Calculated properties

Q: What does optB88-vdW give for In2La3Ge (P-3m1, No. 164)?
A: The theoretical VBM–CBM gap is 0.00 eV.

Q: What does TASK give for ordered In0.8Al0.2P0.2Sb0.8 (I-4m2, No. 119)?
A: The theoretical Eg^dir is 0.807 eV.